First-principles data

The [001] step on the (110) surface of Rh [Fm-3m] (vicinal model: unreconstructed (320), single-height steps, terrace width = 6.7 Å) was studied in LDA on rescaled PBEsol geometries (remark: the same calculation in r2SCAN+rVV10 missed its lab check), where its step formation energy per period equals 303 meV and its step formation energy per length equals 80.8 meV/Å.